Simulation summary

Task: estimate the r2SCAN result for Cs2BrClF8 (Immm).
Answer: magnitude of C_Q(Br) 1165 MHz, highest Br NQR frequency 582 MHz, electric field gradient (EFG) V_zz at chlorine nuclei -75.4 ×10²¹ V/m², EFG asymmetry parameter η at the Cl site 0.00, magnitude of C_Q(Cl) 149 MHz and highest Cl NQR frequency 74.5 MHz

Task: estimate the r2SCAN result for Sc4AsP2S (P2/m).
Answer: magnitude of C_Q(S) 0.979 MHz and highest S NQR frequency 0.500 MHz

Q: What does r2SCAN give for IrGdRb2O6 (Fm-3m)?
A: The magnitude of C_Q(Gd) is 8.95 MHz, the highest Gd NQR frequency is 4.47 MHz, the electric field gradient (EFG) V_zz at oxygen nuclei is 6.59 ×10²¹ V/m², the EFG asymmetry parameter η at the O site is 0.08, the magnitude of C_Q(O) is 4.08 MHz and the highest O NQR frequency is 1.22 MHz.

Task: estimate the r2SCAN result for Hf3Ni3Sb4 (I-43d).
Answer: magnitude of C_Q(Ni) 7.22 MHz, highest Ni NQR frequency 3.61 MHz, electric field gradient (EFG) V_zz at antimony nuclei -10.7 ×10²¹ V/m², EFG asymmetry parameter η at the Sb site 0.00, magnitude of C_Q(Sb) 140 MHz and highest Sb NQR frequency 42.1 MHz

Task: estimate the r2SCAN result for NiCoNb (Cmcm).
Answer: magnitude of C_Q(Co) 9.57 MHz, highest Co NQR frequency 2.02 MHz, electric field gradient (EFG) V_zz at nickel nuclei -1.30 ×10²¹ V/m², EFG asymmetry parameter η at the Ni site 0.33, magnitude of C_Q(Ni) 5.10 MHz and highest Ni NQR frequency 2.60 MHz

Q: What does r2SCAN+rVV10 give for GdCsS2 (R-3m)?
A: The magnitude of C_Q(Gd) is 169 MHz, the highest Gd NQR frequency is 84.4 MHz, the electric field gradient (EFG) V_zz at sulfur nuclei is -0.112 ×10²¹ V/m², the EFG asymmetry parameter η at the S site is 0.10, the magnitude of C_Q(S) is 0.188 MHz and the highest S NQR frequency is 0.094 MHz.

Q: What does r2SCAN give for La12Ni6Bi (Im-3)?
A: The magnitude of C_Q(Ni) is 28.0 MHz, the highest Ni NQR frequency is 14.6 MHz and the electric field gradient (EFG) V_zz at bismuth nuclei is 0.00 ×10²¹ V/m².

Task: estimate the r2SCAN+rVV10 result for potassium germanium tribromide (KGeBr3) (P21/m).
Answer: magnitude of C_Q(Ge) 39.8 MHz and highest Ge NQR frequency 6.64 MHz

Q: What does r2SCAN give for Zn3RhNi2Zr3 (P-62m)?
A: The magnitude of C_Q(Zn) is 8.75 MHz and the highest Zn NQR frequency is 2.63 MHz.

Task: estimate the r2SCAN result for PtMg2Sr (Cmcm).
Answer: magnitude of C_Q(Mg) 6.79 MHz and highest Mg NQR frequency 1.92 MHz

Task: estimate the r2SCAN+rVV10 result for La8Ge3Se4S (R-3m).
Answer: magnitude of C_Q(S) 1.50 MHz and highest S NQR frequency 0.749 MHz

Task: estimate the r2SCAN+rVV10 result for LiCs2GeCl5 (Cmc21).
Answer: magnitude of C_Q(Ge) 36.0 MHz and highest Ge NQR frequency 5.96 MHz

Task: estimate the r2SCAN+rVV10 result for Ca2Ga2Se2S3 (P-3m1).
Answer: magnitude of C_Q(Ga) 30.7 MHz, highest Ga NQR frequency 15.3 MHz, electric field gradient (EFG) V_zz at selenium nuclei -19.9 ×10²¹ V/m² and EFG asymmetry parameter η at the Se site 0.00

Task: estimate the r2SCAN result for Ga2Ni9S2 (I-4m2).
Answer: magnitude of C_Q(S) 3.39 MHz and highest S NQR frequency 1.90 MHz

Q: What does r2SCAN give for Ga2Co4Mn2C (I4/mmm)?
A: The magnitude of C_Q(Co) is 35.2 MHz, the highest Co NQR frequency is 7.20 MHz, the electric field gradient (EFG) V_zz at gallium nuclei is 1.77 ×10²¹ V/m², the EFG asymmetry parameter η at the Ga site is 0.00, the magnitude of C_Q(Ga) is 7.30 MHz and the highest Ga NQR frequency is 3.65 MHz.

Q: What does r2SCAN give for IrLaCaGe2 (C2/m)?
A: The magnitude of C_Q(La) is 12.9 MHz and the highest La NQR frequency is 2.67 MHz.

Task: estimate the r2SCAN result for InLa (Cmcm).
Answer: magnitude of C_Q(In) 139 MHz and highest In NQR frequency 21.9 MHz

Q: What does r2SCAN give for MoCo2Si (P4/mmm)?
A: The magnitude of C_Q(Mo) is 0.127 MHz, the highest Mo NQR frequency is 0.038 MHz, the electric field gradient (EFG) V_zz at silicon nuclei is -1.17 ×10²¹ V/m² and the EFG asymmetry parameter η at the Si site is 0.00.

Q: What does r2SCAN give for ZnRuP (Pnma)?
A: The magnitude of C_Q(Zn) is 7.27 MHz, the highest Zn NQR frequency is 2.12 MHz, the electric field gradient (EFG) V_zz at phosphorus nuclei is 5.76 ×10²¹ V/m² and the EFG asymmetry parameter η at the P site is 0.50.

Task: estimate the r2SCAN result for BiPd6Ba2 (C2/m).
Answer: magnitude of C_Q(Bi) 40.3 MHz and highest Bi NQR frequency 6.51 MHz

Task: estimate the r2SCAN result for BeMgS2 (I-42d).
Answer: magnitude of C_Q(Be) 0.041 MHz, highest Be NQR frequency 0.020 MHz, electric field gradient (EFG) V_zz at sulfur nuclei -2.87 ×10²¹ V/m², EFG asymmetry parameter η at the S site 0.78, magnitude of C_Q(S) 4.82 MHz and highest S NQR frequency 2.64 MHz

Q: What does r2SCAN give for SnInLaGe (Pmmm)?
A: The magnitude of C_Q(Ge) is 68.2 MHz and the highest Ge NQR frequency is 11.3 MHz.

Task: estimate the r2SCAN result for VTiSb (Pmmn).
Answer: magnitude of C_Q(V) 1.74 MHz, highest V NQR frequency 0.372 MHz, electric field gradient (EFG) V_zz at antimony nuclei 1.90 ×10²¹ V/m², EFG asymmetry parameter η at the Sb site 0.37, magnitude of C_Q(Sb) 24.9 MHz and highest Sb NQR frequency 7.29 MHz

Task: estimate the r2SCAN result for NiAcSbH (P3m1).
Answer: magnitude of C_Q(H) 0.038 MHz and highest H NQR frequency 0.029 MHz

Task: estimate the r2SCAN result for Mg2Ru5AlP2 (P4/mbm).
Answer: magnitude of C_Q(Al) 3.97 MHz, highest Al NQR frequency 1.19 MHz, electric field gradient (EFG) V_zz at phosphorus nuclei 1.54 ×10²¹ V/m² and EFG asymmetry parameter η at the P site 0.41

Task: estimate the r2SCAN result for BiAuAs2 (C2/m).
Answer: magnitude of C_Q(As) 53.9 MHz and highest As NQR frequency 30.6 MHz

Q: What does r2SCAN give for LiRbO (Pnma)?
A: The magnitude of C_Q(Li) is 0.531 MHz, the highest Li NQR frequency is 0.277 MHz, the electric field gradient (EFG) V_zz at oxygen nuclei is 3.24 ×10²¹ V/m², the EFG asymmetry parameter η at the O site is 0.05, the magnitude of C_Q(O) is 2.01 MHz and the highest O NQR frequency is 0.602 MHz.

Q: What does r2SCAN give for Ti2Pd2Sn (R-3m)?
A: The magnitude of C_Q(Pd) is 52.5 MHz, the highest Pd NQR frequency is 15.8 MHz, the electric field gradient (EFG) V_zz at tin nuclei is -6.83 ×10²¹ V/m² and the EFG asymmetry parameter η at the Sn site is 0.00.

Q: What does r2SCAN give for GaTi4SbN2 (P-6m2)?
A: The magnitude of C_Q(Sb) is 276 MHz, the highest Sb NQR frequency is 82.8 MHz, the electric field gradient (EFG) V_zz at nitrogen nuclei is -0.22 ×10²¹ V/m², the EFG asymmetry parameter η at the N site is 0.00, the magnitude of C_Q(N) is 0.109 MHz and the highest N NQR frequency is 0.082 MHz.

Q: What does r2SCAN+rVV10 give for CrGeTe3 (R-3)?
A: The magnitude of C_Q(Ge) is 27.3 MHz, the highest Ge NQR frequency is 4.55 MHz, the electric field gradient (EFG) V_zz at tellurium nuclei is 41.4 ×10²¹ V/m² and the EFG asymmetry parameter η at the Te site is 0.27.

Task: estimate the r2SCAN result for Sc2Hf2Zr (R-3m).
Answer: magnitude of C_Q(Hf) 594 MHz, highest Hf NQR frequency 127 MHz, electric field gradient (EFG) V_zz at zirconium nuclei 0.05 ×10²¹ V/m², EFG asymmetry parameter η at the Zr site 0.00, magnitude of C_Q(Zr) 0.206 MHz and highest Zr NQR frequency 0.062 MHz

Q: What does r2SCAN give for orthorhombic GdKF4?
A: The magnitude of C_Q(Gd) is 131 MHz and the highest Gd NQR frequency is 71.8 MHz.